DFT results

## isolated system of one neutral strontium atom and one neutral molybdenum atom, lab energies for Sr on stationary Mo, classical scattering off the repulsive wall of the lowest electronic state found
scalar-relativistic r2SCAN results
remark: not checked against measurements
nuclear stopping cross section at 191 eV: 458 eV Å²
nuclear stopping cross section at 574 eV: 879 eV Å²
nuclear stopping cross section at 1913 eV: 1600 eV Å²
nuclear stopping cross section at 5740 eV: 2480 eV Å²

## isolated system of one neutral magnesium atom and one neutral vanadium atom, lab energies for V on stationary Mg, classical scattering off the repulsive wall of the lowest electronic state found
scalar-relativistic r2SCAN results
remark: not checked against measurements
nuclear stopping cross section at 310 eV: 411 eV Å²
nuclear stopping cross section at 929 eV: 665 eV Å²
nuclear stopping cross section at 3096 eV: 988 eV Å²
nuclear stopping cross section at 9288 eV: 1330 eV Å²